Calculated properties

NaRuFeP2 (F222), chemically ordered, F222 | r²SCAN | energy of formation -0.5 eV/atom
IrPt (R-3m) | r²SCAN | energy of formation 0.1 eV/atom